(100)-oriented CrB-type niobium monoboride surface (Cmcm, no. 63), 4.9 Å slab by HSE06 → N(E) within ~0.2 eV of EF 0.424 states/eV per atom
MgCd4Se2Te3 (Cm), neutral Te-on-Cd antisite (site 4 of 4), 30-atom cell by LDA → calculated HOMO-LUMO gap 0.438 eV
PdNiTe (Pnma, no. 62) by PBEsol+DMFT → calculated bandgap 0.00 eV
MgCd3SeTe3 (Amm2) by HSE06 → lattice parameter a 4.558 Å, lattice parameter b 9.099 Å, unit-cell edge length c 12.84 Å